Computed values

With r²SCAN, we obtain for Sr₄MgRu₃O₁₂ in Im-3m, no. 229 a net spin moment of 0.00 μ_B/atom. With r2SCAN+rVV10, we obtain for AgIn₅Te₈ in C2, no. 5 a barycentre of the filled part of the Te 5s band referenced to the valence band edge E_v of -11.08 eV, a Te 5p orbital occupancy per atom of 4.3 and a barycentre of the filled part of the Te 5p band referenced to the valence band edge E_v of -2.54 eV. With r2SCAN+rVV10, we obtain for Hg₃GaBr in C2, no. 5 a cell volume per atom of 26.6 Å³/atom. Calculations on BaAg(SeO₃)₂ in C2/c, no. 15 with r²SCAN yield a mean-field estimate of the ordering temperature of 112 K, a Weiss constant θ of -114 K, a magnon band width of 58 meV and a maximum magnon propagation speed of 48 km/s. Calculations on potassium dimesoperiodate (K₄I₂O₉) in P6₃/mmc, no. 194 with r²SCAN yield a conduction-band effective mass of 0.75 m_0. Calculations on Ta₄GaC₂As in P-6m2, no. 187 with r²SCAN yield an elastic stiffness C11 of 352 GPa, an elastic stiffness C12 of 110 GPa, an elastic stiffness C13 of 173 GPa, an elastic stiffness C33 of 333 GPa and an elastic stiffness C44 of 174 GPa. Calculations on RbCaCuH₄ in P2₁/m, no. 11 with r2SCAN shifted to the HSE06 gap yield a direct absorption edge (α = 1 μm⁻¹) of 3.80 eV, a calculated optical absorption onset relative to E_g of 0.09 eV, a direct absorption edge (α = 10 μm⁻¹) of 4.17 eV, a direct contribution to the absorption coefficient at 589 nm of 0.00 per μm and a η_max of an ideal 0.5 μm thick solar cell (direct transitions only) of 0.3 %. Calculations on Y₄IrSe₂S in Imma, no. 74 with r²SCAN yield a ħω_p of 2.85 eV, a √⟨v_F²⟩ of 3.47 ×10⁵ m/s, a figure of merit ρ_0λ of 22.4 ×10⁻¹⁶ Ω m², a min. plasma freq. of 2.71 eV, a maximum plasma energy ħω_p of 2.93 eV and a ρλ product along the best axis of 20.7 ×10⁻¹⁶ Ω m². With r²SCAN, we obtain for La₂Ir₃Sn in R-3m, no. 166 (remark: metallic, and in good metals electrons carry most of the heat) a B/G of 3.68, a longitudinal sound velocity of 3.90 km/s, a shear wave velocity of 1.74 km/s, a mean acoustic wave velocity of 1.97 km/s, a Debye temp. of 214 K and a minimum lattice thermal conductivity κ_min of 0.55 W/m-K. Calculations on HfNb3Ga2C2 in P3m1 with r²SCAN yield a V_zz(Hf) of 10.9 ×10²¹ V/m², a (V_xx − V_yy)/V_zz at the Hf site of 0.00, a magnitude of C_Q(Hf) of 888 MHz and a highest nuclear quadrupole resonance frequency of hafnium of 190 MHz. With r²SCAN, we obtain for PuAgCd in P-6m2 an unscreened plasma energy of the conduction electrons of 3.21 eV, a lowest bulk plasmon energy of 10.72 eV, a negative of the ratio of the real to the imaginary part of the permittivity at 633 nm of 0.13, a solar absorptance α_s (opaque) of 40 %, a T_vis of a 10 nm film of 21 % and an average interband ε₂ between 800 and 2500 nm of 39. Calculations on osmium dioxide (OsO₂) in P4₂/mnm, no. 136 with r²SCAN yield an average QTAIM atomic volume of Os of 11.9 Å^3 and an average QTAIM atomic volume of O of 10.0 Å^3. Calculations on ZnH₂P₂O₇ in C2/c, no. 15 with r²SCAN yield a Zn 3d orbital occupancy per atom of 10, a barycentre of the filled part of the Zn 3d band referenced to the valence band edge E_v of -3.14 eV, a H 1s orbital occupancy per atom of 0.4, a barycentre of the filled part of the H 1s band referenced to the valence band edge E_v of -7.22 eV, a P 3p orbital occupancy per atom of 1.1 and a barycentre of the filled part of the P 3p band referenced to the valence band edge E_v of -5.19 eV. With r²SCAN, we obtain for Na₂S₄O₆·2H₂O in C2, no. 5 a B/G of 1.97, a longitudinal sound velocity of 3.91 km/s, a shear wave velocity of 2.15 km/s, a mean acoustic wave velocity of 2.40 km/s, a Debye temp. of 301 K and a minimum lattice thermal conductivity κ_min of 0.81 W/m-K. With r2SCAN+U, we obtain for PbInPuBr₆ in P-31c, no. 163 an average Bader charge of Pb of 1.22 e, an average Bader charge of In of 0.79 e, an average Bader charge of Pu of 1.94 e and an average Bader charge of Br of -0.66 e. With r²SCAN, we obtain for PtAl3 in P21/m a resistivity × MFP, worst axis of 20.3 ×10⁻¹⁶ Ω m².